Simulation summary

According to mBEEF, NiCu₃Ag₃Zn (space group Amm2, No. 38) (remark: doubtful: it includes the strain energy of another functional's geometry) has an enthalpy of mixing ΔH_mix from the P4/mmm end members NiCu₆Zn and NiAg₆Zn of 57.06 meV per atom.